Calculated properties

r2SCAN+rVV10 run on W (110), bare, tricarbonyl(trimethylenemethane)ruthenium adsorbed on a full inhibitor layer of aniline (bound by aniline → C6H6N* + ½ H2; 2.7 per nm²), simulation cell cross-section 1.48 nm² finished: shortest distance from the molecule's H to an inhibitor's H = 2.13 Å, height of the precursor's Ru above the undisturbed layer's top heavy atom = 1.4 Å, net Bader charge of the adsorbed molecule = -0.03 e